* Fe4S2TeSe, two-dimensional structure: DFT (r2SCAN) (remark: doubtful: it includes the strain energy of another functional's geometry) energy of mixing from Fe2SSe and Fe2STe as such sheets -1.802 meV/atom